Computed values

1. amorphous InGaZnO4 (cooled at 270 K/ps), 12 O atoms (those within 4 Å of the defect) at an O vacancy (charge +2; the missing O was bonded to 1 In, 1 Ga and 2 Zn; nearest metals Ga at 2.2 Å, In at 2.4 Å, Zn at 2.7 Å, Zn at 2.9 Å and Ga at 3.3 Å): r2SCAN (remark: not checked against measurements; a learned potential made the glass; without the cell's charged background, about 0.2 eV higher per unit of positive charge) average initial-state O 1s BE shift vs. the same atoms in the defect-free cell 0.29 eV
2. amorphous indium gallium zinc oxide with an atomic ratio of In:Ga:Zn = 3:2:1, 12 non-hydroxyl O atoms (those within 4 Å of the defect) at interstitial H (charge -1; as a hydroxyl; nearest metals Zn at 2.6 Å, Ga at 2.6 Å, In at 2.8 Å, Ga at 2.9 Å and Zn at 3.3 Å): r2SCAN (remark: not checked against measurements; a learned potential made the glass; metals trap two of the electrons, and in HSE06 such forms are almost never as stable as charge +1; includes a lasting rearrangement of the glass; without the cell's charged background, about 0.2 eV higher per unit of positive charge) average initial-state O 1s BE shift vs. the same atoms in the defect-free cell -0.07 eV
3. amorphous indium gallium zinc oxide with an atomic ratio of In:Ga:Zn = 1:3:6, 12 O atoms (those within 4 Å of the defect) at interstitial H (charge -1; as H on metal; nearest metals Ga at 1.6 Å, Zn at 2.1 Å, In at 2.7 Å, Zn at 3.2 Å and Ga at 3.3 Å): r2SCAN (remark: not checked against measurements; a learned potential made the glass; usually not the lowest form at this charge; includes a lasting rearrangement of the glass; without the cell's charged background, about 0.2 eV higher per unit of positive charge) average initial-state O 1s BE shift vs. the same atoms in the defect-free cell -0.23 eV
4. amorphous In-Zn oxide (In:Zn = 1:3), 11 non-hydroxyl O atoms (those within 4 Å of the defect) at interstitial H (charge -1; as a hydroxyl; nearest metals Zn at 2.6 Å, In at 2.7 Å, In at 2.8 Å, Zn at 2.9 Å and Zn at 2.9 Å): r2SCAN (remark: not checked against measurements; a learned potential made the glass; it may ionize in a larger cell; metals trap two of the electrons, and in HSE06 such forms are almost never as stable as charge +1; without the cell's charged background, about 0.2 eV higher per unit of positive charge) average initial-state O 1s BE shift vs. the same atoms in the defect-free cell -0.07 eV
5. amorphous-phase Ga₂O₃, 15 non-hydroxyl O atoms (those within 4 Å of the defect) at interstitial H (charge +1; as a hydroxyl; nearest metals Ga at 2.4 Å, Ga at 2.5 Å, Ga at 2.7 Å, Ga at 3.1 Å and Ga at 3.3 Å): r2SCAN (remark: not checked against measurements; a learned potential made the glass; includes a lasting rearrangement of the glass; without the cell's charged background, about 0.2 eV higher per unit of positive charge) average initial-state O 1s BE shift vs. the same atoms in the defect-free cell -0.04 eV
6. amorphous oxide of In and Ga in the atomic ratio 1:1, 108 O atoms, defect-free, quenched sample 3: r2SCAN (remark: not checked against measurements; a learned potential made the glass) initial-state ΔBE(O 1s), avg. of the 5 atoms bonded to 3 Ga vs. avg. of all O -0.07 eV, average initial-state O 1s binding energy shift of the 28 atoms bonded to 2 In and 1 Ga, relative to the average over all O atoms -0.23 eV, average initial-state O 1s binding energy shift of the 5 atoms bonded to 2 In and 2 Ga, relative to the average over all O atoms 0.15 eV, average initial-state O 1s binding energy shift of the 17 atoms bonded to 3 In and 1 Ga, relative to the average over all O atoms 0.27 eV, initial-state ΔBE(O 1s), avg. of the 8 atoms bonded to 4 In vs. avg. of all O -0.02 eV, average initial-state O 1s binding energy shift of the 38 atoms bonded to 1 In and 2 Ga, relative to the average over all O atoms 0.04 eV
7. amorphous indium gallium zinc oxide with an atomic ratio of In:Ga:Zn = 1:2:1, 12 non-hydroxyl O atoms (those within 4 Å of the defect) at interstitial H (charge -1; as a hydroxyl; nearest metals Ga at 2.5 Å, Ga at 2.6 Å, Ga at 2.9 Å, Ga at 3.0 Å and Zn at 3.2 Å): r2SCAN (remark: not checked against measurements; a learned potential made the glass; metals trap two of the electrons, and in HSE06 such forms are almost never as stable as charge +1; without the cell's charged background, about 0.2 eV higher per unit of positive charge) average initial-state O 1s BE shift vs. the same atoms in the defect-free cell -0.03 eV
8. amorphous In-Ga oxide (In:Ga = 2:1), 11 O atoms (those within 4 Å of the defect) at an O vacancy (charge +2; the missing O was bonded to 2 In and 2 Ga; nearest metals Ga at 2.2 Å, In at 2.6 Å, In at 2.7 Å, Ga at 2.7 Å and Ga at 3.4 Å): r2SCAN (remark: not checked against measurements; a learned potential made the glass; without the cell's charged background, about 0.2 eV higher per unit of positive charge) average initial-state O 1s BE shift vs. the same atoms in the defect-free cell 0.26 eV
9. amorphous indium gallium zinc oxide with an atomic ratio of In:Ga:Zn = 1:1:2, 13 O atoms (those within 4 Å of the defect) at an O vacancy holding one H (charge -1; as H on metal; the missing O was bonded to 1 In, 1 Ga and 2 Zn; nearest metals Zn at 1.9 Å, Zn at 1.9 Å, In at 2.5 Å, Ga at 2.9 Å and In at 3.4 Å): r2SCAN (remark: not checked against measurements; a learned potential made the glass; it may ionize in a larger cell; metals trap two of the electrons, and in HSE06 such forms are almost never as stable as charge +1; includes a lasting rearrangement of the glass; without the cell's charged background, about 0.2 eV higher per unit of positive charge) average initial-state O 1s BE shift vs. the same atoms in the defect-free cell 0.11 eV
10. amorphous indium gallium zinc oxide with an atomic ratio of In:Ga:Zn = 1:4:1, 11 non-hydroxyl O atoms (those within 4 Å of the defect) at interstitial H (charge +1; as a hydroxyl; nearest metals Ga at 2.4 Å, Ga at 2.6 Å, In at 2.6 Å, Ga at 2.8 Å and Ga at 2.9 Å): r2SCAN (remark: not checked against measurements; a learned potential made the glass; includes a lasting rearrangement of the glass; without the cell's charged background, about 0.2 eV higher per unit of positive charge) average initial-state O 1s BE shift vs. the same atoms in the defect-free cell 0.06 eV
11. amorphous indium gallium zinc oxide with an atomic ratio of In:Ga:Zn = 1:3:2, 96 O atoms, defect-free, quenched sample 1: r2SCAN (remark: not checked against measurements; a learned potential made the glass) average initial-state O 1s binding energy shift of the 27 atoms bonded to 2 Ga and 1 Zn, relative to the average over all O atoms -0.06 eV, average initial-state O 1s binding energy shift of the 4 atoms bonded to 2 Ga and 2 Zn, relative to the average over all O atoms 0.42 eV, initial-state ΔBE(O 1s), avg. of the 8 atoms bonded to 3 Ga vs. avg. of all O 0.25 eV, average initial-state O 1s binding energy shift of the 4 atoms bonded to 1 Ga and 2 Zn, relative to the average over all O atoms -0.16 eV, average initial-state O 1s binding energy shift of the 3 atoms bonded to 1 Ga and 3 Zn, relative to the average over all O atoms 0.18 eV, average initial-state O 1s binding energy shift of the 4 atoms bonded to 2 In and 1 Ga, relative to the average over all O atoms -0.15 eV
12. amorphous indium gallium zinc oxide with an atomic ratio of In:Ga:Zn = 2:1:1, 11 O atoms (those within 4 Å of the defect) at an O vacancy holding one H (charge -1; as H on metal; the missing O was bonded to 1 In and 2 Ga; nearest metals Ga at 1.8 Å, In at 2.1 Å, Ga at 2.7 Å, In at 3.2 Å and Zn at 3.3 Å): r2SCAN (remark: not checked against measurements; a learned potential made the glass; it may ionize in a larger cell; metals trap two of the electrons, and in HSE06 such forms are almost never as stable as charge +1; includes a lasting rearrangement of the glass; without the cell's charged background, about 0.2 eV higher per unit of positive charge) average initial-state O 1s BE shift vs. the same atoms in the defect-free cell 0.08 eV
13. amorphous-phase In₂O₃, 108 O atoms, defect-free, quenched sample 1: r2SCAN (remark: not checked against measurements; a learned potential made the glass) initial-state ΔBE(O 1s), avg. of the 36 atoms bonded to 3 In vs. avg. of all O -0.23 eV, initial-state ΔBE(O 1s), avg. of the 72 atoms bonded to 4 In vs. avg. of all O 0.11 eV
14. amorphous SiO2 between Mo(110) electrodes with 1.8 more O per nm², model's 2 O atoms bonded to three Mo in the amorphous SiO2 in a stack: PBEsol on r2SCAN geometries (remark: atoms' shifts narrowly missed their lab check; one small model of the interface; the stack has a lower, rebuilt form; the shift's zero is unsure by a few tenths of an eV) avg. initial-state O 1s BE shift vs. the mean BE in a-SiO₂, 3–5.5 Å from the metal 0.42 eV, lowest O 1s binding energy shift in the initial-state approximation, relative to the average binding energy in amorphous SiO₂ at 3–5.5 Å from the metal 0.42 eV, highest O 1s binding energy shift in the initial-state approximation, relative to the average binding energy in amorphous SiO₂ at 3–5.5 Å from the metal 0.42 eV
15. amorphous indium gallium zinc oxide with an atomic ratio of In:Ga:Zn = 4:2:3, 13 O atoms (those within 4 Å of the defect) at an O vacancy holding one H (charge +1; as H on metal; the missing O was bonded to 1 In, 1 Ga and 1 Zn; nearest metals Ga at 1.9 Å, Zn at 2.3 Å, In at 2.6 Å, Zn at 3.0 Å and In at 3.5 Å): r2SCAN (remark: not checked against measurements; a learned potential made the glass; without the cell's charged background, about 0.2 eV higher per unit of positive charge) average initial-state O 1s BE shift vs. the same atoms in the defect-free cell 0.11 eV
16. Ge(001)–Al₂O₃ interface, model's 7 O atoms bonded to two Al and one Ge in the amorphous Al2O3 in a stack: PBEsol on HSE06 geometries (remark: atoms' shifts narrowly missed their lab check; one small model of the interface) mean initial-state ΔBE(O 1s) relative to the a-Al₂O₃ interior average 0.69 eV, minimum initial-state O 1s core-level shift relative to the mean line inside the amorphous Al₂O₃ -0.18 eV, highest initial-state O 1s binding energy shift with respect to the average inside the a-Al₂O₃ 1.22 eV